When NiP2O7 (space group P2_1, monoclinic) is calculated with r2SCAN+U, the B/G is 1.61, the longitudinal speed of sound is 6.88 km/s, the shear sound velocity is 4.01 km/s, the Debye velocity is 4.45 km/s, the Debye characteristic temperature is 589 K and the κL,min is 1.6 W/(m·K).